crystal	space group	case	theory	remark	substitution energy [eV]
Ti3Cu4	I4/mmm	Mg-on-Ti substitution (10-fold site), 1 in 15	GGA-PBEsol	-	0.28
L12 FePd3	Pm-3m	Bi-on-Fe substitution, 1 in 8	HSE06	doubtful	-0.17
CeNiB4	I4/mmm	Nd-on-Ce substitution (21-fold site), 1 in 4	PET-OMat-S (machine-learned potential)	-	0.33
Sn8Ge7Si	P1	As-on-Sn substitution (site 3 of 8), 1 in 16	LDA	-	0.47
LiSr3NbO6	R-3c	Na substituting for Li, 1 in 4	GGA-PBEsol	-	0.54
Mn2NiO8	-	Fe-on-Mn substitution in a sheet, 1 in 6	r²SCAN	-	2.81
PtSSe	-	Cl-on-Se substitution in a sheet, 1 in 12	r²SCAN	-	0.76
CuBC4N4	P-43m	Hf-on-Cu substitution, 1 in 4	LDA	doubtful: it includes the strain energy of another functional's geometry	-0.12
D011 NiAl3	-	Si-on-Ni substitution, 1 in 8	PET-OMat-S (machine-learned potential)	-	2.43
L1₂-ordered Pt3Ag	-	Sn-on-Ag substitution, 1 in 8	r²SCAN	-	-1.36
FeAl6	Cmcm	Ta-on-Al substitution (site 2 of 3), 1 in 24	GGA-PBEsol	-	0.02
CdGa5Al5O16	Cm	Zn substituting for Ga (site 3 of 4), 1 in 5	r2SCAN+D3(BJ)	-	3.03
MnZnGa2	P4/mmm	Cu-on-Zn substitution, 1 in 8	PET-OMat-S (machine-learned potential)	-	-0.31
In2Al5P3As4	R3m	Sb-on-As substitution (site 3 of 4), 1 in 12	rev-vdW-DF2	doubtful: it includes the strain energy of another functional's geometry	0.69
Mo3VSe7Te	Cm	I-on-Se substitution (site 3 of 5), 1 in 28	SOGGA11	doubtful: it includes the strain energy of another functional's geometry	0.72
CsCdZn3As3	Pmm2	Ga-on-Zn substitution (site 2 of 3), 1 in 12	r²SCAN	doubtful	0.40
hexagonal Ga2S3	P61	Na substituting for Ga (site 2 of 2), 1 in 12	r²SCAN	-	0.65
Co5Ga3	Cmmm	Cd substituting for Ga (8-fold site), 1 in 12	GGA-PBEsol	-	1.83
Cs5AuAs2	R-3m	Cd substituting for Au, 1 in 4	optB86b-vdW	doubtful: it includes the strain energy of another functional's geometry	1.11
SrB2F8	C2/m	Zn-on-B substitution, 1 in 8	GGA-PBEsol	-	6.21
Ag2In2GeO6	C2/m	N-on-O substitution (4-fold site), 1 in 18	WC	doubtful: it includes the strain energy of another functional's geometry	3.71
Pt3GaO8	R-3m	Si substituting for Ga, 1 in 4	HSE06+D3(BJ)	-	-4.24
L21 Co2MnGa	-	Cr-on-Mn substitution, 1 in 8	MACE-MPA-0 (machine-learned potential)	-	0.63
FeCo2Ga	Fm-3m	Pb-on-Ga substitution, 1 in 8	GGA-PBEsol	-	2.61